Calculated properties

DFT-HSE06 run on monoclinic hafnium(IV) oxide, La-on-Hf substitution paired with an Y-on-Hf substitution (LaHf–YHf), charge -1, spin 1/2, about C1 symmetry, nucleus: Hf with 7 O at 2.01 to 2.33 Å, 2.06 Å from the atom with the most spin (remark: this charge is never the stable one) finished: spin-up minus spin-down electron count in the atom's Voronoi cell = -0.015 electrons, l = 0 projected spin population in the atom's PAW sphere = -0.001 electrons, atomic d spin population ρd (PAW sphere) = -0.015 electrons